Simulation summary

r²SCAN+rVV10 gives a lone lithium (Li) atom on free-standing pristine monolayer h-BN, lattice stretched 2% in both in-plane directions (TS for passing through the sheet) a distance from the sheet's mid-plane of 0.06 Å, a Bader charge of Li of 0.80 e, a Hirshfeld moment of Li of 0.06 μB, a net spin moment of 1 μB, a shortest Li-N distance of 1.57 Å and a shortest Li-B distance of 1.68 Å.
rev-vdW-DF2 gives the surface reaction CNH_ads → NH_ads + C_ads over Co(0001) a C-N distance in the transition state (breaking bond) of 1.82 Å, a magnitude of the transition state's imaginary frequency (rigid slab) of 573 cm-1, a net Bader charge on the adsorbate in the transition state of -1.04 e and a zero-point correction to the forward barrier of -0.01 eV.
PBE0-D3(BJ)//ωB97X-D3(BJ) predicts that the reaction Bi(SH)₂(g) + e⁻ → Bi(SH)⁻(g) + SH(g) (remark: not checked against measurements) has a thermochemical threshold energy at 0 K of 0.64 eV.
r²SCAN on r²SCAN+rVV10 geometries predicts that a surface Ge atom (bonded to 2 Ge, and to O of the adsorbate; 0.2 Å above the adsorbate-free surface's top heavy atom) beside reacted N2O (split into N2 (with no bond to the surface) and O (on Ge)) on adsorbate-free Ge(100) with buckled Ge-Ge dimers in a p(2×2) arrangement (areal coverage of 0.78 per square nanometer) (remark: other products may be lower) has a Bader charge of Ge (ground state) of 0.68 e and a Bader charge of Ge (with the core hole, counting its charge) of 0.63 e.
scalar-relativistic ωB97M-V gives the Ti–Co pair (neutral atoms, isolated) (head-on approach along the lowest potential curve found, at the stated c.m. energy) (remark: not checked against measurements) a distance of closest approach (at 1 eV) of 1.524 Å, a distance of closest approach (at 3 eV) of 1.422 Å, a distance of closest approach (at 10 eV) of 1.271 Å, a distance of closest approach (at 30 eV) of 1.101 Å, a distance of closest approach (at 100 eV) of 0.886 Å and a distance of closest approach (at 300 eV) of 0.692 Å.
ωB97M-V//ωB97X-D3(BJ) predicts that the precursor complex for the gas-phase TaBr₅ + SiF₂ → Ta(SiBrF₂)Br₄ insertion (calculated as a singlet) (remark: not checked against measurements) has an enthalpy at 298 K relative to the separated reactants of -41.8 kJ/mol.
r²SCAN+rVV10 gives a Pca2_1 ZrO₂ (111) slab in vacuum (5 cation layers) (bulk P along [001], HCl surface density of 1 per 46 Å² on each of the two faces) (remark: not checked against measurements; it may have no barrier to the lower form; sensitive to the arrangement of H; only metastable) a vacuum level at the polarization's positive face minus that at its negative face of -2.51 eV and a change in ionisation energy from the bare film (from the bulk band edge, mean of both faces) of 0.25 eV.
r²SCAN gives S substituting for Ni at the coincidence interface of NiAl(110) with Ru(0001) (substituting on the most compressed Ni site, one solute atom per 0.93 nm², matched at 8:15 surface cells, rotated by 30°, Ru strained by -0.2% and -2.2%) (remark: not checked against measurements; an idealized interface, with no sites tried inside the Ru) a segregation energy from a substitutional site in bulk NiAl (negative if bound) of -0.22 eV.
RPBE on rescaled r²SCAN geometries predicts that a substrate-free layer, 3.02 nm thick, parallel to the (0001) plane of Os (osmium) (P6₃/mmc) (thickness 14 ML, temperature 300 K, current direction [11̄00]) (remark: not checked against measurements) has a ballistic conductance per width (Fermi level shifted by -0.2 eV) of 48.2 G₀/nm, a ballistic conductance per width (Fermi level shifted by -0.1 eV) of 46.5 G₀/nm, a ballistic conductance per width (Fermi level shifted by +0.1 eV) of 47.6 G₀/nm and a ballistic conductance per width (Fermi level shifted by +0.2 eV) of 48.7 G₀/nm.
rev-vdW-DF2 predicts that gaseous MoC10H20N2O2, the monomer of Mo2(iPr-amd)2(OAc)2 (from the crystal with space group P-1, 1 formula unit per primitive cell) has a dipole moment of 2.09 D.
rev-vdW-DF2 gives adsorbed NH₂N on Mo(111) a shortest bond from adsorbate N to surface Mo of 2.07 Å, a N-N bond length within the adsorbate of 1.45 Å and a N-H bond length within the adsorbate of 1.03 Å.
PBEsol on HSE06 geometries predicts that a lanthanum dopant on a hafnium site (La_Hf) in ordered Hf₀.₅Zr₀.₅O₂ (Pc) (polar orthorhombic phase, Hf and Zr in alternate (001) planes, charge +2, spin 3/2, about C1 symmetry, nucleus: O with 2 Zr at 2.09 to 2.12 Å, 1 O at 2.25 Å and 1 La at 2.43 Å, 4.38 Å from the atom with the most spin) (remark: a lower, rearranged state exists; the defect's images may have set the spin's place) has an isotropic ¹⁷O hyperfine coupling a of -12.1 MHz, an axial ¹⁷O hyperfine coupling b (A∥ = a + 2b) of -19.1 MHz, a quadrupole coupling eQVzz/h of ¹⁷O of -5.77 MHz and a net spin on the atom (in its Voronoi cell) of 0.380 electrons.